DFT results

1. RbBiO2 (C2/c): DFT (r2SCAN) K0 28 GPa
2. Sc₂KF₇ (#65): hybrid DFT (HSE06) theoretical energy gap 8.36 eV